DFT results

We ran PBEsol on tetragonal SrGaAlS₄ in P4/nbm, #125 and found that its enthalpy of formation is -1.34 eV atom⁻¹. When hexagonal TaMoRu₃Pt₃ in P-6m2, #187 is calculated with PET-OMAD-S (machine-learned potential), the enthalpy of formation is -0.36 eV atom⁻¹. When tetragonal Cs₂PbCl₄Br₂ in I4/mmm, #139 is calculated with PBEsol, the enthalpy of formation is -1.37 eV atom⁻¹. When monoclinic RbInI₂ in C2/c, #15 is calculated with PBEsol, the enthalpy of formation is -1.08 eV atom⁻¹. When tetragonal BaNiPF in P4/nmm, #129 is calculated with WC, the enthalpy of formation is -2.05 eV atom⁻¹. When Pb2CGe in I-42d is calculated with HSE06 (remark: doubtful: it includes the strain energy of another functional's geometry), the enthalpy of formation is 0.98 eV atom⁻¹. When CaRh2GeP in I4mm is calculated with PBEsol, the enthalpy of formation is -0.96 eV atom⁻¹. We ran r²SCAN on cubic LiVOsGe in F-43m, #216 and found that its enthalpy of formation is -0.40 eV atom⁻¹. When rhombohedral BaSr₂In₃Sn₃H₃ in R3, #146 is calculated with rSCAN (remark: doubtful: it includes the strain energy of another functional's geometry), the enthalpy of formation is -0.51 eV atom⁻¹. When monoclinic AuInSe₂ in C2, #5 is calculated with WC, the enthalpy of formation is -0.27 eV atom⁻¹. When tetragonal Sr₂Au₂MgO₂Se₂ in I4/mmm, #139 is calculated with r²SCAN, the enthalpy of formation is -1.72 eV atom⁻¹. When LuZr3 in P-6m2 is calculated with r²SCAN+SOC, the enthalpy of formation is 0.01 eV atom⁻¹.